According to r²SCAN, tetragonal C₂Hf₃N₂Zr (P4mm, No. 99) has a formation energy from the elements of -1.57 eV/atom.

According to HSE06, hexagonal Co₆GaPb₄Zn (P6/mmm, No. 191) (remark: doubtful: the cell isn't fully relaxed) has a volume per atom of 19.1 Å³ per atom.

At the r²SCAN level, tetragonal NiV₄Zn (P4/mmm, No. 123) shows a volume per atom of 12.8 Å³ per atom.

According to HSEsol, rhombohedral H₄OY₂ (R3̄m, No. 166) has a lowest zone-centre optic mode frequency (negative when imaginary) of 120.7 cm-1.